Formula; Symmetry; System; measured; Method; Remark; Result
SnSe₂; R3̄m; sheet, 1 layer thick; SnSe2 (P-3m1): electron affinity 5.18 eV (n-type); LDA; -; conduction band minimum below the vacuum level 5.48 eV
ScHfSb; P4/nmm; Mg substituting for Sc, 1 in 8; -; optB86b-vdW; -; density of states within about 0.4 eV of the Fermi energy 0.753 states/eV per atom
Sr₂Pd(001) surface; Pnma; d_slab = 14.5 Å; -; LDA; -; E_vac − E_F 1.32 eV
HgZnSe₂(010) surface; Cm; d_slab = 6.2 Å; -; HISS; -; calculated VBM–CBM gap 2.33 eV
TlNiGaF6; P312; (11-20) surface, 7.8 Å film; -; r²SCAN+rVV10; -; highest spin moment of any atom 1.759 Bohr magnetons
TaPtCu₄; F4̄3m; Ni_Cu, 1 in every 16 substituted; -; r²SCAN+rVV10; -; density of states within about 0.4 eV of the Fermi energy 0.449 states/eV per atom
CsAsH(010) surface; C2/m; d_slab = 8.5 Å; -; HSE06; -; conduction band minimum below the vacuum level 2.32 eV
W₂Mo₅CrN₈; P3m1; -; -; WC; -; density of states within about 0.4 eV of the Fermi energy 0.471 states/eV per atom
BaGe₇As₁₀P₂; P1̄; -; -; PBEsol; doubtful; effective mass of electrons 0.45 m_e
Nb₄VGa₃(100) surface; I4/mcm; d_slab = 10.1 Å; -; HISS; doubtful: it includes the strain energy of another functional's geometry; surface formation energy 2.94 J/m^2
Sr₂MgCu₃As₄; P4̄m2; neutral V_As (site 1 of 3), 40-atom simulation cell; -; optB88-vdW; -; density of states within about 0.4 eV of the Fermi energy 0.171 states/eV per atom
Ca₄Mg(110) surface; I4/m; d_slab = 13.6 Å; -; rev-vdW-DF2; -; E_vac − E_F 2.98 eV
NH₄At; P4̄3m; -; -; LDA; -; effective mass of electrons 1.46 m_e
Ca₆Mg₆Pd₁₁AuGa₁₂; P31m; -; -; r2SCAN; -; density of states within about 0.4 eV of the Fermi energy 0.396 states/eV per atom
Ag₇Al₃(110) surface; Pmm2; d_slab = 9.4 Å; -; r²SCAN+D3(BJ); -; density of states within about 0.2 eV of the Fermi energy 0.297 states/eV per atom
ScTi2PtN; I4/mcm; neutral Sc vacancy, 30-atom cell; -; r2SCAN; -; density of states within about 0.4 eV of the Fermi energy 0.601 states/eV per atom